formula; symmetry; system; theory; result
Ta19VMo12; I4mm; -; optB88-vdW; N(E) within ~0.4 eV of E_F 0.890 states/eV per atom
GaTi4N2; Cmcm; aluminum-for-gallium substitution, 1 in 6; DFT-PBEsol; N(E) within ~0.4 eV of E_F 0.461 states/eV per atom
Ni3ZnC; Pm-3m; -; optB86b-vdW; N(E) within ~0.4 eV of E_F 0.703 states/eV per atom
Co5Hf; F-43m; neutral antisite cobalt on the hafnium sublattice, 24-atom cell; MGGAC; "N(E) within ~0.4 eV of E_F 0.883 states/eV per atom; spin polarization P close to the Fermi level -57.71 %; total magnetization of the cell 35.03 μ_B; largest local magnetic moment (spin contribution) 2.050 μ_B"
ordered Si4Sn1.5Ge1.5C; C2; -; DFT-HSE06; N(E) within ~0.4 eV of E_F 0.058 states/eV per atom
BiAu2In; Pm; neutral gold interstitial, 24-atom cell; BEEF-vdW; N(E) within ~0.4 eV of E_F 0.375 states/eV per atom
ZnTi6As2; P31m; neutral arsenic vacancy, 54-atom cell; r2SCAN+SOC; N(E) within ~0.4 eV of E_F 0.798 states/eV per atom
GaCu3Sr4; Pmm2; neutral strontium vacancy (next to 6 Cu, 1 Ga and 6 Sr), 32-atom cell; DFT-HSE06; N(E) within ~0.4 eV of E_F 0.551 states/eV per atom
In2PtY6; P-62m; neutral platinum interstitial, 27-atom cell; DFT-PBEsol; N(E) within ~0.4 eV of E_F 1.168 states/eV per atom
AlAu8Pd2; P-1; -; rev-vdW-DF2; N(E) within ~0.4 eV of E_F 0.374 states/eV per atom
Y3Pd2Al7; R-3m; -; DFT-r2SCAN; N(E) within ~0.4 eV of E_F 0.455 states/eV per atom
BiZr6Sb; Pm-3; tin-for-antimony substitution, 1 in 8; r2SCAN+D3(BJ); N(E) within ~0.4 eV of E_F 1.224 states/eV per atom